1. CdTe, interstitial Ru atom (Ru$_{\mathrm{i}}$), Δμ$_i$ = 0 for all elements, relative to the elemental phases: rev-vdW-DF2 with HSE06 band edges (remark: a lower state may be missing; not checked against measurements) midgap formation energy 3.58 eV, lowest-formation-energy charge state at midgap 1 e
2. amorphous In-Zn oxide (In:Zn = 5:1), O atom (bonded to 4 In; 2.62 Å from the defect) at an O vacancy holding two H (charge 0; as two H on metals; the missing O was bonded to 2 In and 1 Zn; nearest metals Zn at 1.9 Å, In at 2.2 Å, In at 2.4 Å, Zn at 3.2 Å and In at 3.4 Å): LAK on r²SCAN geometries (remark: such values missed their lab check; a learned potential made the glass; the structure isn't a minimum in HSE06) ¹⁷O quadrupole coupling C_Q (eQV_zz/h) 3.00 MHz